rev-vdW-DF2 gives Ir6 supported on trimethylsilylated α-cristobalite SiO2(101) with OSiMe3 and OH surface densities of 2.4 and 2.4 nm⁻², respectively (prior to any reaction with the substrate) (remark: the same calculation in r2SCAN+rVV10 missed its lab check; may include a change of the surface itself; an atom lies within the surface; rests on an intact structure that is metastable against reacting with the surface; the flat form isn't level) an energy of the heaped or upright form less the flat-lying form of -0.86 eV.
RPBE predicts that Ni_2 adsorbed on O-for-N substituted TiN(111) (the next N layer fully replaced by O) (prior to any reaction with the substrate) (remark: the same calculation in r2SCAN+rVV10 missed its lab check; rests on an intact structure that is metastable against reacting with the surface; an idealized termination) has an energy of the heaped or upright form less the flat-lying form of 0.30 eV.
rev-vdW-DF2 predicts that a 4-atom Cu cluster on bare bixbyite In2O3(111) (prior to any reaction with the substrate) (remark: the same calculation in r2SCAN+rVV10 missed its lab check) has an energy of the heaped or upright form less the flat-lying form of -0.33 eV.
HSE06+D3(BJ)//r2SCAN+rVV10 gives a 6-atom Ni cluster on Si(111), with one CH3 on each top Si atom (unreacted with the surface) (remark: the same calculation in r2SCAN+rVV10 missed its lab check; may include a change of the surface itself; an atom lies within the surface; a larger cell may hold a lower, longer shape; rests on an intact structure that is metastable against reacting with the surface; the flat form isn't level) an energy of the heaped or upright form less the flat-lying form of 0.20 eV.